Simulation summary

Compound; Symmetry; Case; Method; ΔE vs. the undeformed cell [meV atom⁻¹]; Average in-plane stress (tensile positive) [GPa]
tetragonal Ag8Au; I4/mmm; +1.5% biaxial strain in the (001) plane, other dimensions held; EAM (force field); 4.946; 2.969